S atom loss from gas-phase TaS₂⁻ to give TaS⁻ was studied in ωB97M-V//ωB97X-D3(BJ) (remark: not checked against measurements; spin-contaminated), where its reaction energy for dissociation at 0 K equals 6.40 eV.